Calculated properties

According to HSE06@PBE, hexagonal BN (initialized in the P63/mmc phase) has a computed band gap of 4.81 eV. Experiment gives it a band gap of 5.8 eV (hexagonal, direct). At the r2SCAN meta-GGA level, monoclinic Cu5Ni in C2/m (+1% biaxial strain parallel to (001)) shows a density of states within about 0.2 eV of the Fermi level of 0.399 states/eV per atom, an energy relative to the unstrained cell of 2.065 meV/atom and a mean in-plane stress, positive in tension of 3.153 GPa.